Computed values

crystal; symmetry; system; method; remark; result
4H-carborundum; -; potassium substituting for carbon (K(C)), 2b site, CN = 4 (Si), d_avg = 1.88 Å; DD-RSH-CAM; -; "E(1−/2−) - E_VBM 2.93 eV; E_CBM - E(1−/2−) 0.41 eV"
monoclinic ZrO2; P21/c; Na on Zr's site; HSE06 hybrid DFT; the host's gap may be too narrow; "E(1+/0) - E_VBM 0.81 eV; E_CBM - E(1+/0) 4.45 eV; E(0/1−) - E_VBM 1.58 eV; E_CBM - E(0/1−) 3.69 eV; E(1−/3−) - E_VBM 1.60 eV; E_CBM - E(1−/3−) 3.67 eV"
zinc-blende CdS; F-43m; H on S's site; DD-RSH-CAM + a hydrogenic model with r2SCAN's band mass; this method missed its lab check; "E(1+/0) - E_VBM 2.65 eV; E_CBM - E(1+/0) 0.03 eV"
aluminium nitride (AlN); -; interstitial tantalum atom (Ta(i)); HSE06 hybrid DFT; "a lower state may be missing; spin-orbit coupling matters here, and is left out; less sure for a partly filled d or f shell; the host's gap may be too narrow; this method missed its lab check"; "E(0/1−) - E_VBM 4.74 eV; E_CBM - E(0/1−) 0.86 eV"
zinc-blende Ge0.5Si0.5; -; rhenium substituting for germanium (Re(Ge)); r2SCAN with HSE06 band edges + a hydrogenic model with r2SCAN's band mass; "spin-orbit coupling matters here, and is left out; less sure for a partly filled d or f shell"; "E(0/1−) - E_VBM 0.03 eV; E_CBM - E(0/1−) 1.06 eV"
Y substituting for Mo adjacent to V_S in free-standing monolayer 2H-MoS2; -; -; r2SCAN+rVV10; such values missed their lab check; "E(1−/2−) - E_VBM 1.85 eV; E_CBM - E(1−/2−) -0.08 eV; position of the -1/-2 defect transition level relative to E_vac -4.31 eV"
Se-substitutional Br in freestanding ML 1T-HfSe2; -; -; r2SCAN+rVV10 with spin–orbit coupling; "a shallow level, mostly set by the cell's size; depends on the cell's size; such values missed their lab check"; "E(1+/0) - E_VBM 0.59 eV; E_CBM - E(1+/0) 0.20 eV; position of the +1/0 defect transition level relative to E_vac -5.13 eV"
beta-trisilicon tetranitride; -; lead substituting for silicon (Pb(Si)), spin magnetic moments of 0 and 1 μB in charge states 0 and -1, respectively; HSE06 hybrid DFT; one charge is never the lowest (negative U); "E(0/1−) - E_VBM 4.01 eV; E_CBM - E(0/1−) 1.76 eV"
Cr on W's site beside a vacancy of Se in free-standing monolayer 2H-WSe2; -; -; rev-vdW-DF2; "its spin or shape changed in this method; such values missed their lab check"; "E(1−/2−) - E_VBM 2.38 eV; E_CBM - E(1−/2−) -0.78 eV; position of the -1/-2 defect transition level relative to E_vac -2.93 eV"
CuAu-ordered GaAlAs2; P-4m2; Si on As's site, an ordered alloy; DD-RSH-CAM; "may be too deep; this method missed its lab check"; "E(0/1−) - E_VBM 0.29 eV; E_CBM - E(0/1−) 1.74 eV"
ferroelectric LiNbO3; R3c; interstitial Cu; r2SCAN with HSE06 band edges + a polaron self-interaction correction; "a lower state may be missing; less sure for a partly filled d or f shell; the host's gap is unsure; the guest may have taken a host atom's site"; "E(1+/0) - E_VBM 4.46 eV; E_CBM - E(1+/0) 0.58 eV"
gallium(III) nitride (GaN); -; silver substituting for gallium (Ag(Ga)); r2SCAN with HSE06 band edges + a polaron self-interaction correction; "less sure for a partly filled d or f shell; may be too deep; the host's gap may be too narrow"; "E(1−/2−) - E_VBM 2.16 eV; E_CBM - E(1−/2−) 1.05 eV"
c-boron nitride; -; interstitial aluminum atom (Al(i)); G₀W₀@r2SCAN + r2SCAN relaxation energies; "a lower state may be missing; the guest may have taken a host atom's site; the host's gap may be too narrow; not converged with the cell's size; not checked against measurements"; E(1+/0) - E_VBM 4.08 eV
P_S point defect in 1L Janus WSSe (2H), free-standing; -; -; HSE06 hybrid DFT; such values missed their lab check; "E(0/1−) - E_VBM 0.76 eV; E_CBM - E(0/1−) 1.48 eV; position of the 0/-1 defect transition level relative to E_vac -5.05 eV"
diamond cubic Si; Fd-3m; Zr on Si's site; r2SCAN with HSE06 band edges; "not converged with the cell's size; less sure for a partly filled d or f shell"; "E(1+/0) - E_VBM 0.25 eV; E_CBM - E(1+/0) 0.89 eV"
Hf_Mo defect in a free-standing 2H-MoTe2 monolayer; -; -; HSE06 hybrid DFT; "a charge is only barely stable; such values missed their lab check"; "E(1+/0) - E_VBM 0.02 eV; E_CBM - E(1+/0) 1.55 eV; position of the +1/0 defect transition level relative to E_vac -5.19 eV"
ordered Sc0.125Al0.875N; No. 8; oxygen substituting for nitrogen (O(N)), ordered alloy, lattice site 2a, coordination shell Al ×3, Sc ×1 at avg. 1.92 Å; DD-RSH-CAM; "a lower state may be missing; a charge may not be stable; this method missed its lab check"; "E(1+/0) - E_VBM 5.35 eV; E_CBM - E(1+/0) 0.67 eV; E(0/1−) - E_VBM 5.50 eV; E_CBM - E(0/1−) 0.51 eV"
normal spinel magnesium aluminum oxide; -; carbon substituting for oxygen (C(O)); G₀W₀@r2SCAN + r2SCAN relaxation energies; "the host's gap may be too narrow; not converged with the cell's size; not checked against measurements"; E(1−/2−) - E_VBM 6.23 eV
ferroelectric orthorhombic hafnium dioxide; -; selenium substituting for oxygen (Se(O)), 4a site, nearest neighbours 3 Hf + 1 O, d_avg = 2.21 Å; DD-RSH-CAM; -; "E(4+/2+) - E_VBM 2.04 eV; E_CBM - E(4+/2+) 5.06 eV; E(2+/0) - E_VBM 2.74 eV; E_CBM - E(2+/0) 4.36 eV"
Ag substitutional at the In site of freestanding single-layer InSe; -; -; HSE06 hybrid DFT; "a charge is only barely stable; such values missed their lab check"; "E(1−/2−) - E_VBM 2.25 eV; E_CBM - E(1−/2−) 0.02 eV; position of the -1/-2 defect transition level relative to E_vac -4.19 eV"
zirconium orthosilicate (ZrSiO4); No. 141; iridium substituting for zirconium (Ir(Zr)); r2SCAN with HSE06 band edges; "spin-orbit coupling matters here, and is left out; less sure for a partly filled d or f shell; the host's gap may be too narrow"; "E(2+/1+) - E_VBM 0.82 eV; E_CBM - E(2+/1+) 5.63 eV; E(1+/0) - E_VBM 1.93 eV; E_CBM - E(1+/0) 4.52 eV; E(0/1−) - E_VBM 2.71 eV; E_CBM - E(0/1−) 3.74 eV"
cristobalite-like germanium(IV) selenide; No. 122; tungsten substituting for germanium (W(Ge)); DD-RSH-CAM; "spin-orbit coupling matters here, and is left out; less sure for a partly filled d or f shell"; "E(1+/0) - E_VBM 1.21 eV; E_CBM - E(1+/0) 1.66 eV; E(0/2−) - E_VBM 2.01 eV; E_CBM - E(0/2−) 0.86 eV"
beta-Ga2O3; C2/m; Cl on O's site next to Li on Ga's site, in its lowest form at each charge; DD-r2SCAN; not checked against measurements; "E(1+/0) - E_VBM 1.78 eV; pressure derivative of the (+1/0) level position above the valence-band maximum -10 meV/GPa; shift per unit pressure of the (+1/0) trap depth measured from the conduction band edge, EC − ET 55 meV/GPa"
Sc_W defect in a free-standing 2H-WS2 monolayer; -; -; r2SCAN+rVV10; such values missed their lab check; "E(1−/2−) - E_VBM 1.97 eV; E_CBM - E(1−/2−) 0.00 eV; position of the -1/-2 defect transition level relative to E_vac -3.98 eV"